Simulation summary

DFT-r2SCAN run on CuNaTe [#129], (113)-oriented surface (remark: perhaps lowered by a distortion) finished: surface energy = 0.27 J/m²
DFT-r2SCAN run on Ir₂MoNb [#25], (011)-oriented surface finished: surface energy = 2.63 J/m²
DFT-r2SCAN run on Al₂MoNbTi₄ [#139], (100)-oriented surface finished: surface energy = 2.38 J/m²
r2SCAN+rVV10 run on Os₂ScSb [#225], (110)-oriented surface finished: surface energy = 2.22 J/m²
DFT-r2SCAN run on LuNd₂Li₃Se₂S₄ [#164], (011̄4)-oriented surface finished: surface energy = 0.46 J/m²
DFT-r2SCAN run on LuNd₄Li₅Se₂S₈ [#2], (001)-oriented surface, another cut finished: surface energy = 0.76 J/m²
DFT-r2SCAN run on Mn₂CN₃ [#166], (101̄7)-oriented surface finished: surface energy = 0.97 J/m²
DFT-r2SCAN run on Ir₂Lu [#227], (100)-oriented surface finished: surface energy = 2.18 J/m²
DFT-r2SCAN run on Heusler InCu₂Sc [#225], (111)-oriented surface finished: surface energy = 1.54 J/m²
DFT-r2SCAN run on ZnNb [#123], (100)-oriented surface finished: surface energy = 2.39 J/m²
r2SCAN+D4 run on GeNBr [#29], (010)-oriented surface finished: surface energy = 0.10 J/m²
DFT-r2SCAN run on AlV₂ [#139], (110)-oriented surface finished: surface energy = 2.10 J/m²
DFT-r2SCAN run on GaLa₃ [#221], (111)-oriented surface finished: surface energy = 0.76 J/m²
DFT-r2SCAN run on Pd₃P [#62], (110)-oriented surface finished: surface energy = 1.27 J/m²
DFT-r2SCAN run on Ru₂NbZr [#225], (111)-oriented surface finished: surface energy = 2.31 J/m²
DFT-r2SCAN run on Mo₃V [#225], (110)-oriented surface finished: surface energy = 3.06 J/m²